First-principles data

orthorhombic CoCdF4 (Cmmm, No. 65), NM calculation | DFT-PBEsol (remark: doubtful) | energy relative to the ferromagnetic start 880.5 meV per Co atom
hexagonal AgCo (P63/mmc, No. 194), NM calculation | DFT-PBE | energy relative to the ferromagnetic start 382.3 meV per Co atom
CoAg2Al3 (P3m1), spins alternating (10-10) planes | BLYP (remark: doubtful: it includes the strain energy of another functional's geometry) | energy relative to the ferromagnetic start 61.85 meV per Co atom
cubic InCo3N (Pm-3m, No. 221), magnetic moments reversed on every other (111) plane | DFT (LDA) (remark: doubtful: it includes the strain energy of another functional's geometry) | energy relative to the ferromagnetic start 36.32 meV per Co atom
Co3In2Te2 (R-3m), no spin | DFT-PBE (remark: doubtful: it includes the strain energy of another functional's geometry) | energy relative to the ferromagnetic start 29.60 meV per Co atom
AuCo2Sn (P-6m2), no spin | LAK (remark: doubtful: it includes the strain energy of another functional's geometry) | energy relative to the ferromagnetic start 598.5 meV per Co atom
Co (Fm-3m), no spin | DFT-PBE (remark: doubtful: it includes the strain energy of another functional's geometry) | energy relative to the ferromagnetic start 180.9 meV per Co atom
BaCoSO (Cmcm), spins alternating (100) planes | DFT-PBE (remark: doubtful: it includes the strain energy of another functional's geometry) | energy relative to the ferromagnetic start 12.58 meV per Co atom
hexagonal Co2Li (P63/mmc, No. 194), NM calculation | DFT-r2SCAN (remark: doubtful: it includes the strain energy of another functional's geometry) | energy relative to the ferromagnetic start 437.1 meV per Co atom
rhombohedral SnCoS3 (R3c, No. 161), NM calculation | DFT (LDA) (remark: doubtful: it includes the strain energy of another functional's geometry) | energy relative to the ferromagnetic start -45.67 meV per Co atom
orthorhombic PdCo3 (Imm2, No. 44), magnetic moments reversed on every other (100) plane | DFT-PBEsol (remark: doubtful: it includes the strain energy of another functional's geometry) | energy relative to the ferromagnetic start 260.8 meV per Co atom
Co3GeSnS2 (R-3m), no spin | DFT-r2SCAN (remark: doubtful: it includes the strain energy of another functional's geometry) | energy relative to the ferromagnetic start 39.92 meV per Co atom